Simulation summary

mTASK run on GeS4Tl2 in C2/m, no. 12 finished: density of states within about 0.2 eV of the Fermi energy = 0.128 states/eV per atom
vdW-DF2 run on IrMgSn2 in Cmcm, no. 63 finished: density of states within about 0.2 eV of the Fermi energy = 0.406 states/eV per atom
PBEsol run on Ru4Cu in I4/m, +3.6% shear strain between [100] and [001] finished: density of states within about 0.2 eV of the Fermi energy = 1.232 states/eV per atom, strain energy Es = 9.549 meV/atom, tangential stress = 6.450 GPa
LDA (VWN) run on AlCo4Cu3 in Cm, no. 8 finished: density of states within about 0.2 eV of the Fermi energy = 1.053 states/eV per atom, spin polarization near EF = -55.82 %, maximum local spin moment = 1.410 μ_B
HSE06 run on AsSe5Zr4 in C2/m, no. 12, +1.2% biaxial strain in the (001) plane finished: density of states within about 0.2 eV of the Fermi energy = 0.310 states/eV per atom, strain energy Es = 3.266 meV/atom, average of the two in-plane principal stresses (tension taken as positive) = 1.805 GPa
LDA run on IrPt8 in I4/mmm, no. 139 finished: density of states within about 0.2 eV of the Fermi energy = 1.780 states/eV per atom
optB88-vdW run on PdPtSi2 in P21/m, no. 11, +2.4% biaxial strain in the (010) plane finished: density of states within about 0.2 eV of the Fermi energy = 0.272 states/eV per atom, strain energy Es = 10.12 meV/atom, average of the two in-plane principal stresses (tension taken as positive) = 4.126 GPa
rev-vdW-DF2 run on SnTe2 in P63mc, no. 186 (remark: doubtful) finished: density of states within about 0.2 eV of the Fermi energy = 0.586 states/eV per atom